Simulation summary

Crystal, Symmetry, Case, Functional, Remark, E_f [eV]
yttrium scandium aluminum nitride (Y3Sc4AlN8), No. 3, "neutral N-site vacancy (VN) (next to 1 Al, 4 Sc and 1 Y), 32-atom cell, from the pure elements", DFT (r2SCAN), doubtful, 3.6
titanium cobalt nickel silicide (Ti2CoNi2Si4), No. 156, "neutral Ni-on-Co antisite (NiCo), 36-atom cell, from the pure elements", DFT (LDA), doubtful: it includes the strain energy of another functional's geometry, 0.0
ScCuZnAl, F-43m, "neutral Sc-on-Zn antisite, 32-atom cell, from the pure elements", hybrid DFT (HSE06), doubtful: it includes the strain energy of another functional's geometry, 1.8
rubidium platinum hydride (Rb3PtH5), No. 127, "neutral H-site vacancy (VH) (6-fold site), 36-atom cell, from the pure elements", PET-OMat-S (machine-learned potential), -, 0.5
intermetallic Rb2CaMgBi2, No. 115, "neutral Ca-on-Mg antisite (CaMg), 24-atom cell, from the pure elements", hybrid DFT (HSE06), doubtful: it includes the strain energy of another functional's geometry, -0.6
Ti5Ru4Zn, P4/mmm, "neutral Ru vacancy (site 2 of 2), 40-atom cell, from the pure elements", SevenNet-0 (machine-learned potential), -, 2.2
Pt7Ag, Fm-3m, "neutral Pt vacancy (next to 2 Ag and 10 Pt), 32-atom cell, Ag-rich", rev-vdW-DF2, doubtful: it includes the strain energy of another functional's geometry, 1.3
CoNi3Ge2Si2, No. 38, "neutral interstitial H atom (H(i)), 32-atom cell, from the pure elements", hybrid DFT (HSE06), doubtful: it includes the strain energy of another functional's geometry, 0.7
NaScAs2O7, No. 5, "neutral O-site vacancy (VO) (site 1 of 4), 33-atom cell, from the pure elements", rMS-RPBEl, doubtful: it includes the strain energy of another functional's geometry, 2.2
potassium gold sulfide (KAuS3), No. 15, "neutral S-site vacancy (VS) (4-fold site), 30-atom cell, from the pure elements", PET-OMAD-S (machine-learned potential), -, 0.4
niobium zinc tin carbide (Nb4ZnSnC2), No. 187, "neutral C-site vacancy (VC), 32-atom cell, from the pure elements", DFT-PBEsol, -, 2.7
YPd6Cu6, C2/m, "neutral B interstitial, 26-atom cell, from the pure elements", hybrid DFT (HSE06), doubtful: it includes the strain energy of another functional's geometry, 0.4
tantalum tungsten molybdenum sulfide (Ta2W2MoS10), -, "neutral Ta-on-W antisite (TaW) (site 1 of 2) in a sheet, 30-atom cell, from the pure elements", hybrid DFT (HSE06), doubtful: it includes the strain energy of another functional's geometry, -0.7
intermetallic NbWCo6, No. 187, "neutral Co-site vacancy (VCo) (site 2 of 2), 24-atom cell, from the pure elements", SevenNet-l3i5 (machine-learned potential), -, 1.5
cadmium mercury zinc telluride (CdHg2ZnTe4), No. 111, "neutral Hg-on-Cd antisite (HgCd), 32-atom cell, from the pure elements", SOGGA, doubtful: it includes the strain energy of another functional's geometry, 0.4
Fe6BGe2, No. 189, "neutral Ge-site vacancy (VGe), 27-atom cell, from the pure elements", TM, doubtful: it includes the strain energy of another functional's geometry, 2.6
Y2IrNi, Fm-3m, "neutral Ir vacancy, 32-atom cell, from the pure elements", DFT (r2SCAN), -, 1.9
MgLa12In3, P4/mmm, "neutral La vacancy (site 4 of 5), 32-atom cell, from the pure elements", mBEEF, doubtful: it includes the strain energy of another functional's geometry, 1.3
scandium rhodium nickel boride (ScRh2NiB), No. 123, "neutral Rh-on-Sc antisite (RhSc), 30-atom cell, from the pure elements", DFT-PBEsol, -, 5.2
Ba3LaAu4, P4/mmm, "neutral La-on-Ba antisite (8-fold site), 32-atom cell, from the pure elements", vdW-DF, doubtful: it includes the strain energy of another functional's geometry, 0.2
lanthanum platinum indium germanide (La2Pt3InGe4), No. 115, "neutral Ge-site vacancy (VGe) (site 3 of 3), 30-atom cell, from the pure elements", rev-vdW-DF2, doubtful: it includes the strain energy of another functional's geometry, 0.9
tantalum iridium carbide (Ta4IrC2), No. 11, "neutral Ta-site vacancy (VTa) (3-fold site), 28-atom cell, from the pure elements", TM, doubtful: it includes the strain energy of another functional's geometry, 4.2
Mn14FeCo, P4/mmm, "neutral Mn vacancy (site 2 of 5), 32-atom cell, from the pure elements", DFT-PBEsol, doubtful: two programs disagree under PBEsol, 2.7
In4Ga2As3Sb3, No. 1, "neutral Ga-on-Sb antisite (GaSb) (next to 1 Ga and 3 In), 36-atom cell, from the pure elements", DFT-PBEsol, doubtful, 1.1